Simulation summary

Formula & Space group & Theory & Result \\
\hline
Pb$_2$TmSbO$_6$ & C2/m, No. 12 & r2SCAN & electrons per atom (filled shells, Pb 6s) 1.9; band centre from the valence band top (filled shells, Pb 6s) -5.66 eV; electrons per atom (filled shells, Pb 6p) 0.9; band centre from the valence band top (filled shells, Pb 6p) -2.95 eV; electrons per atom (filled shells, Tm 5d) 1.3; band centre from the valence band top (filled shells, Tm 5d) -3.59 eV \\
C22H24N2O18 & P-1 & r²SCAN+rVV10 & electrons per atom (filled shells, C 2p) 2.5; band centre from the valence band top (filled shells, C 2p) -4.88 eV; electrons per atom (filled shells, H 1s) 0.5; band centre from the valence band top (filled shells, H 1s) -6.18 eV; electrons per atom (filled shells, O 2p) 4.7; band centre from the valence band top (filled shells, O 2p) -3.25 eV \\
C$_{28}$H$_{28}$CuN$_2$O$_8$ & P-1, No. 2 & r²SCAN+rVV10 & electrons per atom (filled shells, N 2p) 3.2; band centre from the valence band top (filled shells, N 2p) -5.22 eV; electrons per atom (filled shells, H 1s) 0.6; band centre from the valence band top (filled shells, H 1s) -6.08 eV; electrons per atom (filled shells, Cu 3d) 9.3; band centre from the valence band top (filled shells, Cu 3d) -2.45 eV \\
Pd3Ge & Cmcm & r2SCAN & electrons per atom (filled shells, Pd 4d) 9.3; band centre from the Fermi level (filled shells, Pd 4d) -2.96 eV; electrons per atom (filled shells, Ge 4s) 1.4; band centre from the Fermi level (filled shells, Ge 4s) -9.59 eV; electrons per atom (filled shells, Ge 4p) 2.6; band centre from the Fermi level (filled shells, Ge 4p) -4.59 eV \\